We ran PBE0-D3(BJ)//ωB97X-D3(BJ) on the gas-phase dissociative ionization e⁻ + Zr(vinyl)4 → Zr(vinyl)3⁺ (rearranged) + C2H3 + 2 e⁻ (remark: not checked against measurements) and found that its thermochemical onset at 0 K is 8.52 eV.